First-principles data

With WC, we obtain for BaGa3 (P63/mmc) (remark: doubtful: it includes the strain energy of another functional's geometry) a ΔEf of -0.4 eV per atom.

Calculations on TaV₂Fe₃ (No. 123) with PET-OMat-S (machine-learned potential) yield a ΔEf of -0.2 eV per atom.

Calculations on TiPtPdAu (No. 119) with r²SCAN yield a ΔEf of -0.7 eV per atom.

Calculations on ZrWCoSi₂ (No. 119) with rVV10 (remark: doubtful: it includes the strain energy of another functional's geometry) yield a ΔEf of -0.3 eV per atom.

Calculations on ordered ScHf₀.₅Zr₁.₅Al₃ (No. 44) with PET-OMAD-S (machine-learned potential) yield a ΔEf of -0.4 eV per atom.

Calculations on Ba4Se3Te (I4/mmm) with PBEsol yield a ΔEf of -2.0 eV per atom.

Calculations on ScAgSe₂ (No. 19) with HSE06 yield a ΔEf of -1.3 eV per atom.

Calculations on CsIBrF (No. 139) with LDA yield a ΔEf of -1.7 eV per atom.